Crystal  Space group  Method  Result
IrPtBa2N2  Pmmm  PBEsol + SOC  plasma energy (a) 5.5 eV; plasma energy (b) 5.1 eV; plasma energy (c) 1.2 eV
SnIn2ZnBa  I4mm  PBEsol + SOC  plasma energy 3.3 eV; root mean square Fermi speed 0.73 ×10⁶ m/s; states of both spins at Fermi level 0.22 per eV per atom; electron phonon coupling lambda 0.28; transport electron phonon coupling 0.28; phonon energy below which half of the transport coupling lies 8.6 meV
NdPt5  P6/mmm  DFT (r2SCAN)  plasma energy 5.2 eV; root mean square Fermi speed 0.55 ×10⁶ m/s; states of both spins at Fermi level 0.64 per eV per atom; electron phonon coupling lambda 0.51; transport electron phonon coupling 0.53; phonon energy below which half of the transport coupling lies 8.7 meV
Rh2GeAs  Pmc21  DFT (r2SCAN)  plasma energy 3.6 eV; root mean square Fermi speed 0.69 ×10⁶ m/s; states of both spins at Fermi level 0.16 per eV per atom; electron phonon coupling lambda 0.24; transport electron phonon coupling 0.27; phonon energy below which half of the transport coupling lies 13 meV